First-principles data

[RPBE//rev-vdW-DF2] adlayer of EtCp on Rh(100), A = 1.82 nm² (remark: not checked against measurements; a forced packing, past saturation; lies above a mixture of thinner and denser layers in rev-vdW-DF2): E_form per adsorbate (mean, 3.3 nm⁻², reference states CH4(g), H2(g)) = 7.88 eV
[r2SCAN+rVV10//rev-vdW-DF2] an adlayer of acac on Al-terminated NiAl(100), 1.49 nm² cell, acac: acetylacetonate (remark: not checked against measurements): integral formation energy per adsorbate at 0.7 nm⁻² coverage, vs. CH4(g), H2O(g) and H2(g) = 2.18 eV, integral formation energy per adsorbate at 1.3 nm⁻² coverage, vs. CH4(g), H2O(g) and H2(g) = 2.21 eV, integral formation energy per adsorbate at 2.0 nm⁻² coverage, vs. CH4(g), H2O(g) and H2(g) = 2.24 eV, integral formation energy per adsorbate at 2.7 nm⁻² coverage, vs. CH4(g), H2O(g) and H2(g) = 2.26 eV, integral formation energy per adsorbate at 3.3 nm⁻² coverage, vs. CH4(g), H2O(g) and H2(g) = 2.63 eV
[r2SCAN+rVV10//rev-vdW-DF2] I adlayer on the mixed Al/Ru-terminated RuAl(110) surface, A = 1.01 nm² (remark: not checked against measurements; the slab's lower magnetic state isn't used): mean formation energy per adsorbate at 6.9 per nm², against I2(g) = -2.03 eV, mean formation energy per adsorbate at 7.9 per nm², against I2(g) = -1.91 eV, mean formation energy per adsorbate at 8.9 per nm², against I2(g) = -1.56 eV
[r2SCAN+rVV10//rev-vdW-DF2] an adlayer of CH3O on Ir(100), 1.19 nm² cell: integral formation energy per adsorbate at 8.4 nm⁻² coverage, vs. CH4(g), H2O(g) and H2(g) = 0.85 eV, integral formation energy per adsorbate at 10.1 nm⁻² coverage, vs. CH4(g), H2O(g) and H2(g) = 1.07 eV